Computed values

## MoWS4 [P-3m1, trigonal]
HSE06 results
ε_inf: 10.8
refraction index: 3.28
n_max − n_min: 1.377
sub-bandgap reflectance: 0.284
electronic polarizability: 19.8 Å³ per formula unit

## Sb2SeS2 [Pnma, orthorhombic]
r2SCAN+rVV10 results
relative change in cell parameter a (%) for a relative volume change of 1%: 0.90
per cent change in b-axis length for a unit-cell volume change of 1 per cent: 0.13
percent expansion of the c axis for 1% volume expansion: -0.04